Q: What does r²SCAN give for MnGa2Se4 in I-4?
A: The elastic compliance sum S11 + S12 at 0 K is 22.3 1/TPa, the elastic compliance S13 at 0 K is -12.2 1/TPa and the elastic compliance S33 at 0 K is 30.5 1/TPa.

Task: estimate the r²SCAN+rVV10 and r²SCAN result for C2H4Ba2F2O6S2 in P21/c.
Answer: electron Fröhlich parameter α_e 5.28, polaron binding energy for electrons 189 meV and effective longitudinal optical phonon frequency 33 meV

Q: What does r²SCAN + spin-orbit coupling give for positive charge carriers (holes) in pyrite-type PbO2 (remark: The undoped crystal's own electrons and holes change the coefficient by 10 μV/K or more up to 10²¹ per cm³ at 300 K, up to 10²¹ at 600 K and up to 10²¹ at 900 K, and the second set's often at heavier doping and lower temperature too. Those values, of which some even have their sign reversed, hang on the overlap, and on giving electrons and holes the same relaxation time. r2SCAN can close a real gap. HSE06 gives these bands no gap)?
A: The thermoelectric power at room temperature and a carrier density of 1e+18 cm⁻³ is 13 μV/K, the thermoelectric power at room temperature and a carrier density of 1e+19 cm⁻³ is 21 μV/K, the thermoelectric power at room temperature and a carrier density of 1e+20 cm⁻³ is 87 μV/K and the thermoelectric power at room temperature and a carrier density of 1e+21 cm⁻³ is 164 μV/K.

Task: estimate the r²SCAN and r²SCAN+rVV10 result for Bi2Se2S in Pnma.
Answer: highest polar LO phonon frequency 268 cm-1